At the DD-PBE0 + transition-state theory with r2SCAN prefactors level, a-In-W-O (In:W = 5:1) containing an H_i defect (mean over sites) (remark: a learned potential made the glass; not checked against measurements; in r2SCAN it would probably ionise first at some sites) shows a log10 of the lowest-barrier hop's rate per second (charge -1, from H on metal to a hydroxyl, at 100 °C) of 0.3, a log10 of the lowest-barrier hop's rate per second (charge -1, from H on metal to a hydroxyl, at 250 °C) of 3.9 and a log10 of the lowest-barrier hop's rate per second (charge -1, from H on metal to a hydroxyl, at 400 °C) of 6.0.
At the PBE0-D3(BJ)//ωB97X-D3(BJ) level, the gas-phase abstraction Cu(P(CH3)3)(acac) + Cl → Cu(P(CH2)(CH3)2)(acac) + HCl (acac: acetylacetonate) (remark: the same calculation in ωB97M-V missed its lab check on transition metals' reaction enthalpies) shows a reaction enthalpy at 298 K of -24.3 kJ/mol.
According to PBEsol on r2SCAN geometries, a Bi_C center in titanium carbide (Fm-3m) (rich limits set by the pure elements or spontaneous vacancies, ignoring other compounds) (remark: not checked against measurements) has a solution energy (Ti-rich, Bi from bulk Bi) of 7.23 eV and a solution energy (C-rich, Bi from bulk Bi) of 7.90 eV.
At the rev-vdW-DF2 level, the reaction Al(CH3CH(CH2)CH3)3* → Al(CH3CH(CH2)CH3)2* + CH3CH(CH2)CH3* on Al/Sc-terminated Al3Sc(111) precovered with 2.0 acac per nm² (2.03 nm² cell, acac: acetylacetonate) (remark: this method missed its lab check on clean surfaces' barriers; the layer rearranges into a higher form than its reference, and a lower one may exist; it binds differently on the clean surface) shows an energy of the transition state less that on the clean surface, both relative to the gas of 0.75 eV.